DFT results

When fcc Au(111) on top of antiperovskite Sr3BiN(100), fit 3 is calculated with r2SCAN+rVV10 with HSE06 band edges (remark: this method failed a lab check: a barrier's change between two metals on one substrate), the Ec − EF at the interface is 0.763 eV. We ran r2SCAN+rVV10 with HSE06 band edges on FeB-type ZrGe(110) on top of mullite-type Bi2Al4O9(010) (remark: this method failed a lab check: a barrier's change between two metals on one substrate) and found that its Ec − EF at the interface is 1.57 eV and its EF − Ev at the interface is 2.29 eV. When Fm-3m TaC(100) on Cc BiScO3(010) is calculated with r2SCAN+rVV10 with HSE06 band edges (remark: this method failed a lab check: a barrier's change between two metals on one substrate), the Ec − EF at the interface is 0.502 eV and the EF − Ev at the interface is 3.08 eV. We ran r2SCAN with HSE06 band edges on the Li/SiGe(110) contact (remark: this method failed a lab check: a barrier's change between two contacts on one III–V crystal; this method failed a lab check: a barrier's change between two nitrides or other such compounds on Si or Ge) and found that its Ec − EF at the interface is 0.419 eV and its EF − Ev at the interface is 0.615 eV.